Simulation summary

r2SCAN meta-GGA gives V₄Ru₅Si (P4/mmm) an E_f of -0.4 eV per atom.
r2SCAN+rVV10 gives ordered YTe₀.₇₅S₀.₂₅ (R-3m) a hyperbolic bandwidth of 0.24 eV and a mean imaginary dielectric constant ε₂ due to interband transitions at wavelengths of 800 to 2500 nm of 25.
r2SCAN+rVV10 predicts that TlRhF₆ (C2/m) has an electron occupation of the 6s subshell per thallium atom of 0.7, an occupied Tl 6s band center relative to the valence band maximum of -6.42 eV, an electron occupation of the 6p subshell per thallium atom of 0.5, an occupied Tl 6p band center relative to the valence band maximum of -5.27 eV, an electron occupation of the 4d subshell per rhodium atom of 7.0 and an occupied Rh 4d band center relative to the valence band maximum of -1.97 eV.
r2SCAN meta-GGA predicts that BaIr₂In₂ (I4/mmm) has an average volume per atom of 23 Å³ per atom.
r2SCAN meta-GGA predicts that BaMg2Ag (R3m) has an average volume per atom of 32 Å³ per atom.
r2SCAN meta-GGA predicts that PtCu₆Zn (P4/mmm) has a L* (CIELAB colour) of 85, a color coordinate a* of 1, a CIE b* of 8 and a CIELAB chroma of 8.
r2SCAN+rVV10 gives Sb₂F₁₃ (P-1) a DOS at the Fermi level of 0.52 per eV per atom.
r2SCAN meta-GGA predicts that HfTi₂P (Cmcm) has an elastic stiffness constant C11 of 232 GPa, an elastic stiffness constant C12 of 90.4 GPa, an elastic stiffness constant C13 of 126 GPa, an elastic stiffness constant C22 of 292 GPa, an elastic stiffness constant C23 of 77.9 GPa and an elastic stiffness constant C33 of 254 GPa.